Simulation summary

formula; space group; case; observed; functional; remark; result
Bi2Al2As3I3; -; sheet, on the lattice of Bi2Al2As3Br3; -; rVV10; -; calculated minimum direct band gap 0.885 eV
MoSeTe; -; free-standing 2D crystal, under an in-plane biaxial strain of +1.2%; -; DFT-PBEsol; -; "strain-induced change in total energy 3.446 meV/atom; average in-plane stress (tensile positive) 1.448 N/m"
AuCuSn2; R3; (0001) in-plane biaxial strain of +2%; -; DFT-PBE; -; "electronic density of states near the Fermi level (within about 0.4 eV) 0.395 states/eV per atom; strain-induced change in total energy 6.716 meV/atom; average of the two in-plane principal stresses (tension taken as positive) 2.593 GPa"
Mo3ReS5Se3; Cm; (100) in-plane biaxial strain of -1.2%; -; PBE+D3(BJ); -; "lattice constant a 25.42 angstrom; b lattice parameter 3.135 angstrom; c 5.447 angstrom; theoretical density 6.822 g/cm³; mean NN distance 2.419 angstrom; d_min(Mo–first shell) 2.391 angstrom"
InGa3Sb4; Pmm2; shear strain of +3.6% between the [001] and [100] directions; -; DFT-PBE; -; "strain-induced change in total energy 3.955 meV/atom; σ_shear 1.152 GPa"
HfVO4; Cmmm; (001) in-plane biaxial strain of -3%; -; DFT-PBEsol; -; "largest V–ligand distance in the first coordination shell 1.967 angstrom; perpendicular strain ε_⊥ along the (001) normal 2.604 %"
CrSeO5; P4/n; -; -; DFT (r2SCAN); -; magnetic moment per atom 0.29 μB per atom
Ti4PtPd3Si8; Pm; +2.4% shear strain between [010] and [001]; -; PET-MAD-S 1.6 (machine-learned potential); -; "strain-induced change in total energy 1.392 meV/atom; σ_shear 1.258 GPa"
zirconium diselenide; -; free-standing 2D crystal; -; DFT-PBEsol; -; electron affinity χ 5.21 eV
K2IBr; P4/mmm; -; -; DFT (r2SCAN); -; "harmonic mean of the directional hole effective masses 1.161 m_0; VRH shear modulus G 7.59 GPa; Young's modulus E in the Hill approximation 19.33 GPa; elastic stiffness constant C11 24.01 GPa; elastic stiffness constant C12 14.66 GPa"
indium niobate; C2/m; -; -; DFT (LDA); -; harmonic mean of the directional hole effective masses 2.774 m_0
Sr2TiSnO6; Fm-3m; -; -; B3LYP; -; calculated minimum direct band gap 4.955 eV
TiMoN2; P-3m1; at p = 7.5 GPa; -; SevenNet-l3i5 (machine-learned potential); -; average volume per atom 9.8 Å^3/atom
beta-tetraphosphorus pentasulfide; -; +0.75% axial strain in the [001] direction; unstrained P4S5 (β, P21/m): density = 2.26 g/cm³ (single crystal, X-ray density, X-ray diffraction); r2SCAN+D3(BJ); -; "lattice constant a 6.374 angstrom; b lattice parameter 10.81 angstrom; c 6.648 angstrom; theoretical density 2.298 g/cm³; mean NN distance 2.107 angstrom; d_min(S–first shell) 2.101 angstrom"
B3AlN2Sb2; P3m1; -; -; MACE-MPA-0 (machine-learned potential); without LO-TO splitting; highest Γ-point phonon frequency 930 cm⁻¹
Li2PdAl; F-43m; -; -; DFT-PBEsol; without LO-TO splitting; highest Γ-point phonon frequency 438 cm⁻¹
Sn2SrCaHf4O12; I4/mmm; fixed Sn2SrCaTi4O12 cell; -; DFT (LDA); -; "mean NN distance 2.055 angstrom; mean distance d_avg of the 6 nearest atoms from the Hf site 1.930 angstrom"
metallic lead; Im-3m; -; -; WC; -; "electronic density of states near the Fermi level (within about 0.2 eV) 0.585 states/eV per atom; avg. Fermi velocity v_F 13.25 10⁵ m/s"
PbC; R-3m; -; -; AM05; -; E_form 1.06 eV per atom
Ga2AlAs3; Imm2; +3% axial strain along [010] at fixed cross-section; -; DFT-PBEsol; -; "mean NN distance 2.476 angstrom; d_min(As–first shell) 2.471 angstrom; largest As–ligand distance in the first coordination shell 2.503 angstrom"
Ag2In; P6_3/mmc; fixed Cu2In cell; -; DFT-PBE; -; electronic density of states near the Fermi level (within about 0.2 eV) 0.171 states/eV per atom
Ti5Se4; I4/m; +1.5% biaxial strain in the (001) plane; -; DFT (r2SCAN); -; perpendicular strain ε_⊥ along the (001) normal -0.881 %
Bi2RuFeO6; R3; +3.6% uniaxial strain along [0001]; -; DFT-PBEsol; -; average transverse strain -0.814 %
RuNbTe4; -; sheet; -; DFT-PBEsol; -; vacuum work function 4.25 eV